{"formula": "α-cristobalite SiO₂(101) slab with 4.9 single Si–OH groups per square nanometer of surface", "case": "reaction O-SiHCl2* + NH3 → O-SiCl2(NH2)* + H2 (co-reactant's ligand exchange; following O-H* + SiHCl3 → O-SiHCl2* + HCl; the grafted Si is bonded to one O of the surface), simulation cell of area 1.63 nm²", "xc": "HSE06-D3(BJ)//r2SCAN+rVV10", "computed gap of the thin slab with its surface states (before the step) [eV]": 7.79, "highest occupied level of the slab (before the step, relative to vacuum) [eV]": -9.01, "lowest unoccupied level of the slab (before the step, relative to vacuum) [eV]": -1.22, "computed gap of the thin slab with its surface states (at the transition state) [eV]": 6.46, "computed gap of the thin slab with its surface states (after the step, with any gaseous product gone) [eV]": 7.12, "highest occupied level of the slab (after the step, with any gaseous product gone, relative to vacuum) [eV]": -8.41}
{"formula": "Ge(111) surface with each topmost Ge atom bonded to one H atom", "case": "etch step (*Ge)SiHCl2 + HCl(g) → *GeH + SiHCl3(g) (HCl breaking the last Si-Ge back bond), in-plane cell area of 1.25 nm²", "xc": "HSE06-D3(BJ)//r2SCAN+rVV10", "remark": "its k-points omit Γ, so the gap may be too wide", "computed gap of the thin slab with its surface states (before the step) [eV]": 1.82, "highest occupied level of the slab (before the step, relative to vacuum) [eV]": -5.11, "lowest unoccupied level of the slab (before the step, relative to vacuum) [eV]": -3.29, "computed gap of the thin slab with its surface states (at the transition state) [eV]": 1.81, "computed gap of the thin slab with its surface states (after the step, with any gaseous product gone) [eV]": 1.82, "highest occupied level of the slab (after the step, with any gaseous product gone, relative to vacuum) [eV]": -4.87}